near-interface Ga dangling bond with three As back-bonds at Al2O3/In0.5Ga0.5As(110), 1.1 Å into In0.5Ga0.5As from interface 1 (top (110) face of In0.5Ga0.5As, in contact with Al2O3) by HSE06 (remark: one site in one model; one charge is only metastable; a charge may be bound only by the small cell; this method failed its lab check on Si and SiC) -> Fermi level above the amorphous Al2O3 VBM at which charge states 0 and -1 have equal formation energy 4.93 eV, depth of the (0/-1) defect level below the conduction band edge of amorphous Al2O3 0.51 eV
clean α-Al2O3(0001), surface O atom (bonded to Al, and to Si of the adsorbate; 2.1 Å above the adsorbate-free surface's top heavy atom) beside reacted SiI4 (split into I3Si (on Al and O) and I (on Al)), at a coverage of 0.73/nm² by r2SCAN on r2SCAN+rVV10 geometries (remark: other products may be lower) -> ground-state partial charge on O from Bader analysis -1.57 e, Bader charge on O in the core-hole state, including the charge of the hole -0.90 e